DFT results

Formula	Symmetry	Case	Method	Remark	Result
bare p(2×2) reconstruction of Ge(100), dimers buckled	-	reaction HfCl3* → HfCl2* + Cl* (further dissociation; following HfCl4 → HfCl3* + Cl*; the grafted Hf is bonded to two Ge of the surface), slab model with a 1.28 nm² lateral cell	r2SCAN+rVV10	not checked against measurements; other bonds change too	reaction energy, E(products) − E(reactants) 0.28 eV
supported Ru_6 cluster on bare TaC(100)	-	no reaction with the surface	r2SCAN+rVV10	this method missed its lab check; a larger cell may hold a lower, longer shape	energy of the heaped or upright form less the flat-lying form 0.12 eV
Pca2₁ ZrO2 with 6.25% Si on the cation sites	-	(111) film, equibiaxial strain 0%, one SQS realization, cell contents Zr30Si2O64	DFT (LDA)	not checked against measurements	a-axis lattice constant 5.225 Å; b lattice parameter 5.004 Å; unit-cell edge c 5.004 Å
neutral V atom interacting with a neutral In atom in vacuum	-	lowest electronic state found, head-on collision, vs. center-of-mass energy	scalar-relativistic MP2	not checked against measurements	r_min(E = 1 eV) 2.089 Å; r_min(E = 3 eV) 1.914 Å; r_min(E = 30 eV) 1.393 Å; r_min(E = 100 eV) 1.098 Å; r_min(E = 300 eV) 0.836 Å; r_min(E = 1000 eV) 0.606 Å
(101)-oriented alpha-cristobalite SiO2 with 4.9 Q3 Si-OH surface sites per nm²	-	band of the Si-O stretch of OH bonded to Si (mixed with the bend of OH bonded to Si; motion of the slab's own bonds; 3 modes per cell) at the reacting site before the step O-H* + SiMe2(NMe2)2 → O-SiMe(NMe2)2* + CH4, computational cell 1.6 nm² in area	DFT-PBEsol	-	mean bond distance of the stretching bonds 1.641 Å
InGaZnO4 in a low-density amorphous state at 5.53 g/cm³	-	In atom (neighbours O at 2.14, 2.16, 2.20, 2.25 and 2.45 Å; H at 1.80 Å; nearest metal Ga at 3.10 Å; 1.8 Å from the defect) at an O vacancy holding one H (charge -1; as H on metal; the missing O was bonded to 2 In and 1 Zn; nearest metals In at 2.0 Å, In at 2.1 Å, Zn at 2.7 Å, Zn at 3.5 Å and In at 3.6 Å)	LAK ΔSCF on r2SCAN geometries	not checked against measurements; a learned potential made the glass; it may ionize in a larger cell; metals trap two of the electrons, and in HSE06 such forms are almost never as stable as charge +1; without the cell's charged background, about 0.2 eV higher per unit of positive charge	XPS chemical shift ΔEb of the In 3d level relative to its mean in the defect-free film 0.12 eV
amorphous In-Ga oxide (In:Ga = 3:1)	-	In atom (bonded to 6 O; 3.73 Å from the defect) at interstitial H (charge +1; as a hydroxyl; nearest metals In at 2.4 Å, Ga at 2.6 Å, In at 2.7 Å, In at 2.9 Å and Ga at 3.2 Å)	HSE06 on r2SCAN geometries	such values missed their lab check, which had only other elements; a learned potential made the glass	¹¹⁵In NMR quadrupolar coupling parameter C_Q -253 MHz
gas-phase dissociative electron attachment e⁻ + SiMe2(OMe) → SiMe2⁻ + OCH3	-	-	CCSD(T)//ωB97X-D3(BJ)	not checked against measurements	thermochemical reaction threshold ΔE(0 K) 3.33 eV
surface-bound SiH3F on silicon-terminated NbSi2(10-12)	-	-	rev-vdW-DF2	this method missed its lab check on binding energies; some starts fell apart, so it may be short-lived	G_ads (harmonic), 10 Pa, 200 °C 0.22 eV; G_ads (harmonic), 10 Pa, 300 °C 0.48 eV; G_ads (harmonic), 10 Pa, 400 °C 0.73 eV
D022 TaPd3	I4/mmm	-	DFT-PBEsol	not checked against measurements	spin-summed Fermi surface area 20.5 Å⁻²; Fermi velocity averaged over the Fermi surface 6.07 ×10⁵ m/s; DOS at EF 0.340 states/(eV atom)
CuAu-I ordered GaInAs2	-	defect pair of the hydrogen interstitial and silicon incorporated on the indium sublattice (H_{i}–Si_{In}), ordered alloy, ground-state structure in each charge state	DD-r2SCAN	not checked against measurements	minimum principal component of the elastic dipole tensor for q = 0 (positive = expansive) -5.1 eV; P2 (q = 0), elastic dipole tensor eigenvalue with P1 ≤ P2 ≤ P3 (positive for expansion) -5.1 eV; elastic dipole tensor, max. principal value (q = 0, > 0 for expansion) -4.3 eV
neutral P atom interacting with a neutral I atom in vacuum	-	lowest electronic state found, head-on collision, vs. center-of-mass energy	scalar-relativistic CCSD(T)	not checked against measurements	r_min(E = 1 eV) 1.897 Å; r_min(E = 3 eV) 1.810 Å; r_min(E = 10 eV) 1.634 Å; r_min(E = 30 eV) 1.407 Å; r_min(E = 100 eV) 1.099 Å; r_min(E = 300 eV) 0.822 Å
gaseous ZrF(OH)3	-	name: fluorotrihydroxozirconium	binary-encounter-Bethe (BEB) theory on Hartree-Fock orbitals with an ωB97M-V threshold	not checked against measurements; Hartree-Fock's electronic state may differ from DFT's	electron-impact ionization rate constant (Maxwellian EEDF, Te = 2 eV) 6.8e-17 m³/s; electron-impact ionization rate constant (Maxwellian EEDF, Te = 3 eV) 8.3e-16 m³/s; electron-impact ionization rate constant (Maxwellian EEDF, Te = 5 eV) 7.4e-15 m³/s; electron-impact ionization rate constant (Maxwellian EEDF, Te = 10 eV) 4.9e-14 m³/s
neutral Ar atom interacting with a neutral Xe atom in vacuum	-	lowest electronic state found, head-on collision, vs. center-of-mass energy	scalar-relativistic LDA	the same calculation in r2SCAN missed its lab check on noble gases' repulsion below 80 eV	r_min(E = 1000 eV) 0.599 Å; r_min(E = 3000 eV) 0.4057 Å
HNMe2 adsorbed on bare hexagonal La2O3(0001)	-	coverage 0.83 per nm², intact	r2SCAN+rVV10	-	adsorbate charge state from Bader charge analysis (net charge, electron gain negative) 0.02 e; ΔE_vac on adsorption -0.45 eV
N dangling bond (backed by two Si) near the interface of Si3N4 on the polar faces of GaN	-	4.8 Å into the amorphous Si3N4 from interface 2, the N face, (000-1), of GaN against Si3N4, total charge 0, reaction: N• + H2 → N-H + H	LC-ωPBE + transition-state theory with a kT/h prefactor	one path at one site in one model; not checked against measurements	log10 of the reverse-reaction rate per second with zero-point vibrational energy correction, 125 °C 3.7; log10 of the reverse-reaction rate per second with zero-point vibrational energy correction, 400 °C 7.7
H-covered Si(001)-2×1 with unrebonded SB steps	-	reaction H* + H* → H2(g) (recombinative desorption) at two neighbouring atoms of a step's edge (Ge-H and Ge-H), 4.73 nm² cell	r2SCAN+rVV10	-	transition-state interatomic distance of the H–H bond made in the reaction 0.79 Å; transition-state interatomic distance of the Ge–H bond broken in the reaction, smaller of two values 2.32 Å; R(Ge-H) in the transition-state geometry, longer of the two bonds broken 2.38 Å; minimum possible magnitude of the imaginary frequency at the saddle point 56 cm-1
electron-impact fragmentation of Al(OH)2 gas into the positive ion Al(OH)⁺ and the negative ion OH⁻	-	-	r2SCAN-D4//ωB97X-D3(BJ)	not checked against measurements	thermochemical reaction threshold ΔE(0 K) 10.67 eV
reaction of [MoF6(OH)]⁻ with HF in water to give [MoF7]⁻ and H2O	-	-	PBE0-D3(BJ)/SMD//B3LYP-D4 with no outer waters	not checked against measurements, and ωB97M-V/SMD's mean absolute error on binding constants is 8.1 log units	log Keq at 25 °C 0.6
In-doped tetragonal (P42/nmc) ZrO2 with In on 6.25% of cation sites and compensating vacancies on 1.56% of O sites	-	cell and ions relaxed to zero stress, single Zr30In2O63 SQS cell	DFT-PBEsol	the same calculation in r2SCAN+rVV10 missed its lab check	orientationally averaged static dielectric constant, clamped cell 50.3; minimum principal static dielectric constant (clamped, constant strain) 20.7; intermediate principal static dielectric constant at constant strain 62.8; maximum principal static dielectric constant, strain-clamped 67.3
W	Im-3m, cubic	substitutional Pb on the W site at the maximum of the generalized stacking fault energy (GSFE) curve for 1/2[1-11] slip on the (110) plane	PBEsol on r2SCAN geometries	not checked against measurements	E_seg at the site nearest the fault plane, negative for binding -1.210 eV
neutral Ar atom interacting with a neutral Ag atom in vacuum	-	lowest electronic state found, head-on collision, vs. center-of-mass energy	scalar-relativistic LDA	not checked against measurements	r_min(E = 1 eV) 2.089 Å; r_min(E = 3 eV) 1.857 Å; r_min(E = 10 eV) 1.587 Å; r_min(E = 30 eV) 1.329 Å; r_min(E = 100 eV) 1.040 Å; r_min(E = 300 eV) 0.806 Å
an O vacancy in amorphous Ga-Zn oxide (Ga:Zn = 1:2)	-	156-atom sample no. 4	DFT-r2SCAN	a learned potential made the glass; not checked against measurements	mean relative energy of all O-site configurations, each locally relaxed only, vs. the lowest-energy structure found, charge +2 1.80 eV; std. dev. of the energy over all O sites, charge +2, locally relaxed structures 0.74 eV
gaseous SnH2(py)	-	name: dihydrido(pyridine)tin	binary-encounter-Bethe (BEB) theory on Hartree-Fock orbitals with an ωB97M-V threshold	not checked against measurements	σ_max (total electron-impact ionization) 17.2 Å²; energy of the electron-impact ionisation cross-section maximum 65 eV
a-GaZnO (Ga:Zn = 1:1)	-	Ga atom (bonded to 4 O; 3.05 Å from the defect) at an O vacancy holding two H (charge 0; as two H on metals; the missing O was bonded to 2 Ga and 2 Zn; nearest metals Ga at 1.9 Å, Zn at 2.3 Å, Zn at 2.7 Å, Zn at 3.0 Å and Ga at 3.0 Å)	LAK on r2SCAN geometries	such values missed their lab check; a learned potential made the glass	C_Q(⁷¹Ga) -25.7 MHz
CaF2(111)	-	reaction Ca(CH3)2* → Ca vacancy + Ca(CH3)2(g) at a top Ca atom (originally bonded to 7 F), periodic surface cell, 1.52 nm² in area	r2SCAN+rVV10	not checked against measurements	desorption energy of the volatile etch product 5.73 eV
clean TiN(100)	-	reaction [CHO2]* + MoCl5 → Cl* + [CHO2]MoCl4* at a full inhibitor layer of HCOOH (bound by HCOOH → CHO2* + ½ H2; 5.6 per nm²), cell footprint 1.78 nm², gas pressure set to 10 Pa	transition-state theory on optB88-vdW//r2SCAN+rVV10	not checked against measurements; each molecule is taken to wait as the bound ion; from a constrained structure, not a true saddle; its electronic state is in doubt; the adsorbed precursor is ionized, so this holds only at about one per cell; the product can fall back, so it assumes a further step that takes 1 s; with estimated vibrations	log10(r_net / s⁻¹) per site at 250 °C, competing reactions neglected -3.7; log10(r_net / s⁻¹) per site at 400 °C, competing reactions neglected -6.2; log10(r_net / s⁻¹) per site at 550 °C, competing reactions neglected -7.8
Ru(CH2CHCHCH2)(PhEt) adsorbed on Ru(0001) precovered with 10.1 H per nm²	-	1.59 nm² cell, PhEt: ethylbenzene	r2SCAN+rVV10//rev-vdW-DF2	the same calculation in rev-vdW-DF2 missed its lab check on clean surfaces; the search may have missed a lower arrangement of the layer	chemisorption or physisorption energy (negative if bound) -3.29 eV; ΔΔE_ads vs. clean surface (positive = weaker binding) 0.63 eV
NiLaSi2	Cmcm, orthorhombic	geometry optimized at the r²SCAN level, axis convention c < a < b	DFT-HSE06	-	ρλ along the a axis at constant λ 14.9 ×10⁻¹⁶ Ω m²; b-axis ρ₀λ figure of merit in the constant-mean-free-path approximation 21.7 ×10⁻¹⁶ Ω m²; c-axis ρ₀λ figure of merit in the constant-mean-free-path approximation 12.0 ×10⁻¹⁶ Ω m²; ρ×λ figure of merit (constant mean free path, from the isotropic average of the conductivity tensor) 15.3 ×10⁻¹⁶ Ω m²
vitreous As2Se3	-	reaction As-Se + H2O → As-OH + H-Se of one molecule with one As-Se bond, for one 2.52 Å As–Se bond chosen for its low-energy transition state, attacked As coordinated by 3 Se, leaving Se by 2 As, As–Se–As angle 87°	transition-state theory on r2SCAN+rVV10	not checked against measurements; a learned potential made the glass; no tunnelling or back reaction	log10 of the pre-exponential factor in s⁻¹ at 25 °C, including the zero-point contribution 14.0; common logarithm of the rate constant in s⁻¹ at T = 400 °C, given a molecule neighboring the bond 7.8; log10 of the pre-exponential factor in s⁻¹ at 400 °C, including the zero-point contribution 12.6; common logarithm of the rate constant in s⁻¹ at T = 900 °C, given a molecule neighboring the bond 9.4; log10 of the pre-exponential factor in s⁻¹ at 900 °C, including the zero-point contribution 12.2
Mo	Im-3m	Ta on Mo's site next to a vacancy of Mo, in the lowest form on its migration path	DFT-r2SCAN	a rival form or path lies close; the same calculation in PBEsol missed its lab check	relaxation volume ΔV_rel -3.5 Å^3
tetragonal rutile SnO2	-	silver incorporated on the tin sublattice (Ag_{Sn})	DFT-r2SCAN	-	net atomic charge of Ag from Bader analysis, defect charge state +1 1.63 e; net atomic charge of Ag from Bader analysis, defect charge state 0 1.50 e; net atomic charge of Ag from Bader analysis, defect charge state -1 1.36 e